Cs2NaSbCl6 double perovskite (space group Fm-3m) | PET-MAD-S 1.6 (machine-learned potential) | mean atomic volume: 31 A^3/atom
Li2SnN2 (space group P-3m1), +0.5% uniaxial strain along [0001] | DFT (PBEsol) | total (electronic + ionic) dielectric constant: 17
GaAl3N4 (space group P-43m) | PBEsol+D3(BJ) | minimum optical phonon frequency ω_min at the Γ point (imaginary modes negative): 241.9 cm^-1
trigonal SnSi2Ge3 (space group #156), uniaxial strain ε = +1% along [0001] | DFT-LDA (remark: without LO-TO splitting) | highest phonon wavenumber at q = 0 (without LO–TO splitting): 387 cm^-1
orthorhombic NbWMo5 (space group #42), +1.6% strain along the [001] axis, no transverse cell relaxation | DFT (PBEsol) | average nearest-neighbor distance: 2.725 Å | shortest center-to-vertex distance in the W coordination polyhedron: 2.727 Å | longest W bond length in the first coordination shell: 2.740 Å
rhombohedral B4Si (space group #166) | MACE-MPA-0 (machine-learned potential) | mean atomic volume: 9 A^3/atom
NbCo2Ge (space group Fm-3m), at 8 GPa | DFT (PBEsol) | mean density of states in a window of roughly ±0.2 eV centred on EF: 1.149 states/eV per atom | mean magnitude of the group velocity on the Fermi surface: 1.698 10⁵ m/s | DOS spin polarization near EF: -61.13 % | highest spin moment of any atom: 0.739 μ_B
Cd2ZnTe3 (space group P3m1), -3.6% biaxial strain in the (0001) plane, other dimensions held | DFT (PBE) | average nearest-neighbor distance: 2.711 Å | shortest center-to-vertex distance in the Cd coordination polyhedron: 2.775 Å | longest Cd bond length in the first coordination shell: 2.801 Å